With r²SCAN on r²SCAN+rVV10 geometries, we obtain for a Cl atom (in Cl5Si2; bonded to Si; one of 5 alike) of the adsorbed product of the step O-H* + Si2Cl6 → O-Si(SiCl3)Cl2* + HCl (SiCl3 = trichlorosilyl) on OH/H-terminated Ge(100)-(2×1) (one of each per dimer, all OH on the same side of the dimer row) (0.78 nm⁻² coverage) (remark: the product may have lower forms) a Cl Bader charge (ground state) of -0.73 e, a net Bader charge of the core-ionized chlorine atom, core-hole charge included of 0.03 e, a Bader electrons gained by the adsorbate upon core-hole creation (overestimates the charge transfer) of 0.11 and a CLS_max − CLS_min for Cl 2p3/2 over like atoms (initial state) of 0.15 eV.